Calculations on the reaction Rh(Me-amd)(CO)* → Rh(Me-amd)* + CO* on Al/Rh-terminated RhAl(110) (Me-amd: N,N'-dimethylacetamidinate) with harmonic transition-state theory on optB88-vdW//rev-vdW-DF2 (remark: the same calculation in rev-vdW-DF2 missed its lab check on barriers) yield a log10 of the forward rate constant in s⁻¹ (200 °C) of 4.7, a log10 of the forward rate constant in s⁻¹ (300 °C) of 6.2, a log10 of the forward rate constant in s⁻¹ (400 °C) of 7.2 and a log10 of the backward rate constant in s⁻¹ (300 °C, per site at unit coverages) of 10.4. Calculations on a Zn atom (bonded to 4 O; 3.58 Å from the defect) at interstitial H (charge -1; as a hydroxyl; nearest metals Zn at 2.5 Å, Zn at 2.5 Å, Zn at 2.6 Å, Zn at 2.6 Å and In at 2.7 Å) in amorphous In-Zn oxide (In:Zn = 1:2) with DFT (r2SCAN) (remark: not checked against measurements; a learned potential made the glass; it may ionize in a larger cell; metals trap two of the electrons, and in HSE06 such forms are almost never as stable as charge +1; without the cell's charged background, about 0.2 eV higher per unit of positive charge; with the core hole its sign may differ) yield an initial-state Zn 1s binding-energy shift (relative to its element's mean in the defect-free film) of 0.06 eV and an initial-state Zn 1s binding-energy shift (relative to the same atom without the defect) of -0.14 eV. Calculations on an unsupported 4.01-nm-thick nanosheet with (111) faces, made of Al3 Sc1 [Pm3̄m] (17-layer slab at 300 K, current in the [101̄] direction) with PBEsol on rescaled r2SCAN geometries (remark: not checked against measurements) yield a ballistic conductance per width of 21.1 G₀/nm, a ballistic conductance per cross-sectional area of 0.409 ×10¹⁵ S/m², a ratio to the bulk's ballistic conductance per area of 0.710 and a ratio to the bulk's conductivity (at the same constant relaxation time) of 0.496. Calculations on gaseous OsF4⁺ (quartet, cation of: osmium tetrafluoride) with ωB97X-D3(BJ) (remark: a ground state's spin is unsure) yield a zero-point energy of 0.260 eV, a lowest harmonic wavenumber of 76 cm-1 and a highest harmonic wavenumber of 814 cm-1. Calculations on gaseous AlCl2(dmp) (name: dichloro(3-dimethylaminopropyl)aluminium) with binary-encounter-Bethe (BEB) theory on Hartree-Fock orbitals with an ωB97M-V threshold (remark: not checked against measurements) yield an electron-impact ionization rate coefficient (Maxwellian electrons, kT = 2 eV) of 4.2e-16 m³/s, an electron-impact ionization rate coefficient (Maxwellian electrons, kT = 3 eV) of 3.8e-15 m³/s, an electron-impact ionization rate coefficient (Maxwellian electrons, kT = 5 eV) of 2.8e-14 m³/s and an electron-impact ionization rate coefficient (Maxwellian electrons, kT = 10 eV) of 1.5e-13 m³/s. Calculations on the dissociation of adsorbed CH₂C(O)CHC(CH)O into adsorbed CH₂C(O)CHC(C)O and H on Ru(101̄1) with r2SCAN+rVV10//rev-vdW-DF2 (remark: not checked against measurements) yield a reaction energy (each species adsorbed separately) of -0.53 eV. Calculations on H solutes at the symmetric Σ3 (111)[11̄0] tilt boundary in bcc Mo (interstitial solute, 5.82×10¹⁴ atoms/cm²) with PBEsol + Landauer transport (remark: the same calculation in r2SCAN missed its lab check on pure metals' clean boundaries) yield a specific resistance added to the clean boundary's of 0.126 fΩ m², a specific resistance of 0.895 fΩ m², a mean electron reflection probability of 52.8 % and a Landauer conductance per area of 0.5897 ×10¹⁵ S/m². With r2SCAN-D4//ωB97X-D3(BJ), we obtain for gaseous ZrCl2(NEt2) (name: dichloro(diethylamido)zirconium) (remark: not checked against measurements) a vertical ionization energy of 6.77 eV, an adiabatic ionization energy (the cation is rearranged) of 6.45 eV, a vertical electron affinity of 0.52 eV, an adiabatic electron affinity of 0.61 eV and an anion vertical detachment energy of 0.66 eV. Calculations on the gas-phase protolysis Pt(MeCp)(CH3)3 + HI → Pt(MeCp)(CH3)2I + CH4 with PW6B95-D3(BJ)//ωB97X-D3(BJ) (remark: the same calculation in ωB97M-V missed its lab check on transition metals' reaction enthalpies) yield a reaction enthalpy at 298 K of -125.7 kJ/mol. Calculations on gaseous Pt(cod)⁺ (doublet, cation of: (1,5-cyclooctadiene)platinum) with ωB97X-D3(BJ) yield a Hirshfeld charge on the Pt atom of 0.49 e, a Hirshfeld charge on the 1,5-cyclooctadiene ligand of 0.51 e, a Hirshfeld spin population on the Pt atom of 0.71 and a Hirshfeld spin population on the 1,5-cyclooctadiene ligand of 0.29. Calculations on BH₃ adsorbed on the (111) face of rhodium with an existing adlayer of 1.3 acac/nm² (1.57 nm² cell, acac: acetylacetonate) with rev-vdW-DF2 yield a shortest bond from adsorbate B to surface Rh of 2.12 Å, a shortest bond from adsorbate H to surface Rh of 1.81 Å and a longest B-H bond length within the adsorbate of 1.32 Å. With r2SCAN+rVV10, we obtain for a shorted capacitor of polar (Pca21) ZrO2 (001) between Pd(111) electrodes (8 cation planes thick, fcc Pd strained to fit the film, abrupt single-domain model, polarization counted from cubic fluorite) (remark: not checked against measurements; the electrode is strained by up to 5.9%) an out-of-plane electric field in the film (negative if it opposes the polarization) of 1.9 MV/cm. With harmonic transition-state theory on rev-vdW-DF2, we obtain for the elementary step Al(CH₃)₂Cl₂* + Ir(CO)₃* → Ir(CH₃)(CO)₃* + Al(CH₃)Cl₂* on Al/Ir-terminated IrAl(110) (remark: this method missed its lab check on barriers; further bonds break past the saddle) a log10 of the forward rate constant in s⁻¹ (200 °C, per site at unit coverages) of -0.2, a log10 of the forward rate constant in s⁻¹ (300 °C, per site at unit coverages) of 2.2, a log10 of the forward rate constant in s⁻¹ (400 °C, per site at unit coverages) of 4.0 and a log10 of the backward rate constant in s⁻¹ (300 °C, per site at unit coverages) of -4.0. Calculations on an N atom (bonded to H and 2 Si) of intact adsorbed SiMe3(NHSiMe3) on bare C54-TiSi2(001) (coverage 0.64 per nm²) with PBEsol ΔSCF on r2SCAN+rVV10 geometries (remark: its lab check passed, but had no case like this; the thin slab distorts; the surface is metastable, as it has a lower form; a bond of the surface opens; the hole is probably overscreened in this small cell) yield a core-level N 1s binding energy (from the Fermi level, calibrated to one measured line) of 398.78 eV. Calculations on an In atom (neighbours O at 2.05, 2.09, 2.36 and 2.43 Å; H at 1.69 Å; nearest metal Ga at 3.12 Å; 1.69 Å from the defect) at an O vacancy holding two H (charge 0; as two H on metals; the missing O was bonded to 2 In and 1 Ga; nearest metals In at 2.0 Å, Ga at 2.0 Å, In at 2.9 Å, Ga at 3.6 Å and Ga at 3.9 Å) in amorphous-phase InGaZnO₄ with DFT (r2SCAN) (remark: such values missed their lab check, which had only other elements; a learned potential made the glass; includes a lasting rearrangement of the glass) yield a quadrupole coupling C_Q of ¹¹⁵In of -570 MHz and a field-gradient asymmetry η of 0.53. With scalar-relativistic CCSD(T), we obtain for an isolated system of one neutral neon atom and one neutral iodine atom (lowest potential curve found, separated-atom asymptote set to zero) (remark: not checked against measurements) an interaction energy (3 Å apart) of 0.045 eV.